Sn2BiTaO6 [Amm2] | DFT (PBEsol) | mass per unit volume: 7.436 g/cm^3 | average distance from each atom to its closest neighbor: 2.043 Å | unit-cell parameter a: 7.970 Å | b-axis lattice constant: 6.492 Å | unit-cell parameter c: 6.244 Å | average distance from the Sn site to its 3 nearest neighbors: 2.216 Å
naquite (FeSi), ε_[001] = +1.6%, uniaxial | CHGNet 0.3.0 (machine-learned potential) | volume: 11.0 Å³ per atom